compound & symmetry & system & functional & remark & result \\
\hline
AgBaP & P63/mmc & - & r²SCAN+rVV10 & - & isochoric specific heat at 298 K 0.260 J/(g K) \\
Tl2Au2P2Se6 & C2/m & - & r²SCAN+SOC & The undoped crystal's own electrons and holes change the coefficient by 10 μV/K or more up to 10¹⁸ per cm³ at 900 K, and the second set's often at heavier doping and lower temperature too. Those values hang on the gap, and on giving electrons and holes the same relaxation time. r2SCAN usually makes a gap too narrow. HSE06 gives these bands a gap of 1.55 eV & undoped carriers of each sign (600 K) 1.7e+15 per cm³; undoped carriers of each sign (900 K) 1.4e+17 per cm³ \\
Y3MoO6 & R-3 & at 600 K & r²SCAN+U & - & lattice thermal conductivity 7.2 W/(m K); isotopically pure lattice thermal conductivity 7.3 W/(m K); lattice thermal conductivity in 100 nm grains 4.7 W/(m K); lattice thermal diffusivity 2.6 mm²/s; isochoric heat capacity 2.74 MJ/(m³ K); heat capacity weighted anharmonic linewidth percent of frequency 2.5 \\
rutile NiF2 & P42/mnm & at 600 K & r²SCAN+U & - & frequency below which heat is carried (50%) 108 cm-1; frequency below which heat is carried (90%) 226 cm-1 \\
HoSeO3F & P21/c & 600 K & DFT (r2SCAN) & - & lattice thermal conductivity within one 100 nm grain (a) 1.7 W/(m K); lattice thermal conductivity within one 100 nm grain (b) 1.4 W/(m K); lattice thermal conductivity within one 100 nm grain (c) 1.4 W/(m K) \\
LiGaBr4 (lithium tetrabromogallate) & P21/c & positive charge carriers (holes) & HSE06+SOC & - & Seebeck coefficient at 900 K (doping 1e+18 per cm³) 756 μV/K; Seebeck coefficient at 900 K (doping 1e+19 per cm³) 557 μV/K; Seebeck coefficient at 900 K (doping 1e+20 per cm³) 360 μV/K; Seebeck coefficient at 900 K (doping 1e+21 per cm³) 166 μV/K \\
Ni4HfP2 & P42/mnm & - & DFT (r2SCAN) & - & thermal expansion at 300 K (a) 11.0 ppm/K; thermal expansion at 300 K (b) 11.0 ppm/K; thermal expansion at 300 K (c) 10.1 ppm/K \\
Cu3POSe3 & Cm & - & DFT (r2SCAN) & - & mean phonon frequency (Cu) 112 cm-1; mean phonon frequency (P) 407 cm-1; mean phonon frequency (O) 414 cm-1; mean phonon frequency (Se) 161 cm-1 \\